First-principles data

Y2Zr2O7 [Ama2] by DFT-r2SCAN -> volume 13.0 Å³ per atom